First-principles data

* ordered Hf<sub>0.5</sub>Zr<sub>0.5</sub>O<sub>2</sub> (I4<sub>1</sub>md): r²SCAN+rVV10 computed widest gap near the Fermi level 4.810 eV, computed gap between filled and empty levels 4.810 eV
* MgI2 (P3m1), sheet, 2 layers: rVV10 cleavage energy 0.27 J/m²
* 6H-Ba<sub>3</sub>CaO<sub>9</sub>Ru<sub>2</sub>: WC (remark: not the ground state; doubtful: it includes the strain energy of another functional's geometry) energy of formation -2.30 eV per atom
* ordered Ga<sub>0.75</sub>Al<sub>0.25</sub>Sb<sub>0.25</sub>As<sub>0.75</sub> (Amm2): DFT (LDA) (remark: doubtful: it includes the strain energy of another functional's geometry) energy of mixing from Ga3AlSb4 and Ga3AlAs4 in the Amm2 structure 41.01 meV/atom